Computed values

formula  space group  method  magnetic moment [μB/atom]
HBO$_2$ (metaboric acid)  Pmn2$_1$  HSE06  0.00